Computed values

compound, system, method, remark, "log_10 r for barrier crossing from the gas phase (r in s⁻¹ per unoccupied site, p = 1 Torr, T = 100 °C)", "log_10 r for barrier crossing from the gas phase (r in s⁻¹ per unoccupied site, p = 1 Torr, T = 200 °C)", "log_10 r for barrier crossing from the gas phase (r in s⁻¹ per unoccupied site, p = 1 Torr, T = 300 °C)", "log_10 r for barrier crossing from the gas phase (r in s⁻¹ per unoccupied site, p = 1 Torr, T = 400 °C)", log_10 k(100 °C) for barrier crossing by the adsorbed reactant (k in s⁻¹), log_10 k(200 °C) for barrier crossing by the adsorbed reactant (k in s⁻¹)
α-cristobalite SiO2(101) with 4.9 single silanols per nm², "reaction O-SiH2(NEt2)* + N2H4 → O-SiH2(NHNH2)* + HNEt2 (co-reactant's ligand exchange; following O-H* + SiH2(NEt2)2 → O-SiH2(NEt2)* + HNEt2; the grafted Si is bonded to one O of the surface), 1.63 nm² cell", transition-state theory on HSE06-D3(BJ)//r2SCAN+rVV10 with a CCSD(T) cluster correction, r2SCAN+rVV10 missed its lab check on barriers; a higher saddle may lie on the way; the products lie above the transition state, -1.4, -1.2, -1.0, -0.9, -0.3, 2.1